DFT results

orthorhombic Al1 K1 Te2 (P2_12_12_1) | HSEsol | calculated band-gap energy: 3.34 eV
rhombohedral Ag1 As7 Rb2 (R3) | HSEsol | calculated band-gap energy: 1.74 eV
PtTeCl (C2/m) | HSE06 hybrid DFT | calculated band-gap energy: 1.76 eV
triclinic Cu9 O8 (P-1) | r2SCAN meta-GGA | calculated band-gap energy: 0.11 eV
Ce3N4 (R-3m) | HSE06 hybrid DFT | calculated band-gap energy: 2.08 eV
chalcostibite CuSbS2, no spin | DFT (PBE) | calculated band-gap energy: 0.77 eV; vs expt.: CuSbS2 (Pnma): band gap 1.5 eV
rhombohedral Cu1 Lu1 Mn1 Ni3 (R3m) | r2SCAN meta-GGA | calculated band-gap energy: 0.00 eV
triclinic Al2 Cd1 Li2 Te5 (P1) | HSEsol | calculated band-gap energy: 2.84 eV
tetragonal Ge2 Mn2 Nd1 (I4/mmm) | r2SCAN meta-GGA (remark: 4f levels left out) | calculated band-gap energy: 0.00 eV
Cs2SbBrCl4 (Cm) | r2SCAN+rVV10 | calculated band-gap energy: 3.17 eV
cubic Mn3 Pd1 (Pm-3m) | DFT (PBE) | calculated band-gap energy: 0.00 eV
monoclinic Fe2 Na1 Rb2 S4 (C2/m) | r2SCAN meta-GGA | calculated band-gap energy: 1.43 eV
LiZnSb (F-43m) | HSE06 hybrid DFT | calculated band-gap energy: 1.12 eV
tetragonal Co1 Fe1 Pt2 (I-4m2) | r2SCAN+rVV10 | calculated band-gap energy: 0.00 eV
rhombohedral Ag1 Cl6 V1 (R-3) | HSE06 hybrid DFT | calculated band-gap energy: 1.26 eV
orthorhombic F1 Li1 (Immm) | HSE06 hybrid DFT | calculated band-gap energy: 8.62 eV; vs expt.: F1 Li1 (NaCl structure, Fm-3m): band gap 13.6 eV
orthorhombic Br4 Li3 Rb1 (Cmc2_1) | r2SCAN+rVV10 | calculated band-gap energy: 4.75 eV
cubic Ac2 Cr1 H6 (Fm-3m) | HSE06 hybrid DFT | calculated band-gap energy: 0.41 eV
YVGe (I4/mmm) | r2SCAN meta-GGA | calculated band-gap energy: 0.00 eV
tetragonal Pd1 Si1 Y1 (P4/nmm) | r2SCAN meta-GGA | calculated band-gap energy: 0.00 eV
Ga3MoO6 (Cm) | r2SCAN+U | calculated band-gap energy: 1.94 eV
orthorhombic Cs1 Fe1 O1 Se1 (Ima2) | r2SCAN meta-GGA | calculated band-gap energy: 1.62 eV
orthorhombic LaGaO3 (Pnma) | HSE06 hybrid DFT | calculated band-gap energy: 5.42 eV; vs expt.: band gap 4.4 eV (orthorhombic perovskite)
Ca3Al2As4 (C2/c) | HSE06 hybrid DFT | calculated band-gap energy: 1.73 eV